1. (001) HfTiO4 surface [P2/c, #13], 5.0-Å-thick slab: HSE06 calculated band gap 4.44 eV; vs expt.: HfTiO4 (orthorhombic, Pbcn): optical gap 3.42 eV (nanostructure, nanocrystalline sputtered film, allowed indirect transition, optical transmission)